DFT results

At the DFT (PBEsol) level, Pt₄Cu₅ [I4/mmm] shows a density of states N(E) averaged over approximately E_F ± 0.4 eV of 0.770 states/eV per atom.
At the PBEsol+SOC level, a lanthanum dopant on a uranium site in AlB2-type UB₂ (1-in-12 replacement) shows a density of states N(E) averaged over approximately E_F ± 0.4 eV of 1.039 states/eV per atom.
At the HSE12s level, a cadmium dopant on a silver site (site 1 of 3) in Sc₆IrAg₅ [Immm] (1-in-10 replacement) shows a density of states N(E) averaged over approximately E_F ± 0.4 eV of 0.560 states/eV per atom.
At the DFT (r2SCAN) level, Be₃ZnTeS₃ [R3m] shows a formation energy of -0.9 eV per atom.
According to DFT (r2SCAN), Rh₃Pt [I4/mmm] has a cell volume per atom of 14 Å³ per atom.
At the PET-OMat-S+D3(BJ) (machine-learned potential) level, In6As5P [P31m] shows a bulk modulus B of 54 GPa.
At the MACE-MPA-0 (machine-learned potential) level, ScZrRuFe [F4̄3m] shows a cell volume per atom of 17 Å³ per atom.
According to DFT (r2SCAN), CrMnCoSi [F4̄3m] (remark: doubtful) has a formation energy of -0.1 eV per atom.
At the r2SCAN+D3(BJ) level, a neutral silver-site vacancy in AgCu₄In [F4̄3m] (calculated in a cell of 24 atoms) shows a density of states N(E) averaged over approximately E_F ± 0.4 eV of 0.343 states/eV per atom.
According to DFT (PBEsol), Mg₃AuN [Pm3̄m] has a density of states N(E) averaged over approximately E_F ± 0.4 eV of 0.311 states/eV per atom.
According to hybrid DFT (HSE06), a neutral barium-site vacancy (11-fold site) in Ba₂YB₂O₆Cl [P2₁/m] (calculated in a cell of 48 atoms) has a computed largest gap near E_F of 5.013 eV, a computed HOMO-LUMO gap of 0.211 eV, a M_tot per cell of 2 μB and a highest spin moment of any atom of 0.436 μB.
According to DFT (r2SCAN), the (001) surface plane of TlFeBr₄ [Pnna] (5.1 Å thick film) (remark: not the ground state) has an ionization potential of 7.1 eV.
According to DD-PBE0, a thallium dopant on an aluminum site (site 2 of 3) in In₂GaAl₃As₆ [P1] (1-in-12 replacement) has a computed largest gap near E_F of 1.124 eV and a computed HOMO-LUMO gap of 1.124 eV.
According to DFT (r2SCAN), Ge substituting for Sb (next to 1 Al and 3 In) in InAl5P4Sb2 [P3m1] (1 in 6) has a density of states N(E) averaged over approximately E_F ± 0.4 eV of 0.059 states/eV per atom.
According to DFT (PBEsol), Mg2Cu [Fddd] has a density of states N(E) averaged over approximately E_F ± 0.4 eV of 0.329 states/eV per atom.
At the BEEF-vdW level, an iridium dopant on a cobalt site (site 2 of 4) in TaNb₂MoCo₈ [P3m1] (1-in-24 replacement) (remark: doubtful: it includes the strain energy of another functional's geometry) shows a ΔE_sub of -0.4 eV.
At the DFT (r2SCAN) level, a bismuth dopant on a molybdenum site (site 1 of 3) in Ti₅Mo₃N₄ [Pmm2] (1-in-6 replacement) shows a ΔE_sub of 3.8 eV.
At the DFT (PBEsol) level, TiIrRh [P2/c] shows a cell volume per atom of 14 Å³ per atom.
According to BLYP, a lutetium dopant on a barium site (9-fold site) in Ba₅V₅O₁₄ [P3̄m1] (1-in-5 replacement) (remark: doubtful: it includes the strain energy of another functional's geometry) has a ΔE_sub of 1.4 eV.
At the r2SCAN+SOC level, P substituting for S in a sheet of NbS2 (1 in 24) (remark: doubtful) shows a workfunction of 5.5 eV.
At the TASK level, a zinc dopant on a boron site (next to 3 N) in B₅N₄As [Imm2] (with 10% zinc) shows a density of states N(E) averaged over approximately E_F ± 0.4 eV of 0.020 states/eV per atom.
According to DFT (PBEsol), the (100) surface plane of CoCrAs₂ [Pmn2₁] (10.4 Å thick film) has a workfunction of 4.7 eV.
At the PET-MAD-S 1.6 (machine-learned potential) level, Hf₃N [P6₃22] shows a G_VRH of 90.81 GPa, a Young's modulus (Voigt–Reuss–Hill average) of 225.7 GPa, a C11 of 259.1 GPa, a C12 of 100.7 GPa, a C13 of 75.52 GPa and a C33 of 292.5 GPa.
At the hybrid DFT (HSE06) level, an antimony dopant on a tantalum site in K₃HfTa₂O₉ [P3̄m1] (1-in-6 replacement) shows a density of states N(E) averaged over approximately E_F ± 0.4 eV of 0.345 states/eV per atom.
According to hybrid DFT (HSE06), the (112̄0) surface plane of MgCd₂HgTe₄ [P3m1] (6.9 Å thick film) has a computed bandgap energy of 2.4 eV.
According to DFT (PBEsol), Ti2VGe2 [P4/mbm] has a C33 of 214.3 GPa, a C44 of 123.0 GPa, a Poisson's ratio ν_H in the Hill approximation of 0.244, a longitudinal acoustic velocity (polycrystalline average) of 6.638 km/s, a polycrystalline transverse sound velocity of 3.862 km/s and a Debye temperature from elastic wave velocities of 517.7 K.
At the hybrid DFT (HSE06) level, a neutral zinc-site vacancy (site 2 of 4) in Cd₃Zn₄S₇ [Cm] (calculated in a cell of 28 atoms) shows a computed largest gap near E_F of 2.142 eV, a computed HOMO-LUMO gap of 0.000 eV and a highest spin moment of any atom of 0.345 μB.
According to DFT (r2SCAN), the (110) surface plane of La₂Ti₂O₇ [C2/m] (17.3 Å thick film) has an E_vac − E_CBM of 2.1 eV.
According to MACE-MPA-0 (machine-learned potential), neutral oxygen in an interstitial position in ordered Hf₂.₅Zr₁.₅N [C2/c] (40-atom supercell, referenced to the pure elements) has a formation energy E_f of -5.1 eV.
According to HSE06+D3, Bi2SeTe2 [C2/m] has a cell volume per atom of 33 Å³ per atom.
At the DFT (PBEsol) level, VS₂ [R3m] shows a density of states N(E) averaged over approximately E_F ± 0.4 eV of 0.509 states/eV per atom, a spin polarization around the Fermi energy of -21.62 % and a highest spin moment of any atom of 0.890 μB.
According to SOGGA, a cobalt dopant on an aluminum site (next to 8 Al and 4 Ti) in r-TiAl₂ (1-in-16 replacement) has a density of states N(E) averaged over approximately E_F ± 0.4 eV of 0.539 states/eV per atom.